Simulation summary

| compound | case | method | remark | reactant complex (RC) electronic energy relative to infinitely separated reactants [kJ/mol] | relative electronic energy of the TS (Ge-F formation, Ge-Si cleavage, 2 H transfers) vs. separated reactants [kJ/mol] | product complex (PC) electronic energy relative to infinitely separated reactants [kJ/mol] |
|---|---|---|---|---|---|---|
| the aqueous cleavage of the Ge-Si bond of Ge(SiH3)2(OH)-SiH3 (a cluster model of SiGe) by HF with H3O⁺ | 3 further explicit waters, etchant at 1 mol/L, its parts already together, direct path with no adduct | ωB97M-V/SMD//B3LYP-D4 | this method missed its lab check | -52.4 | 111.3 | -75.3 |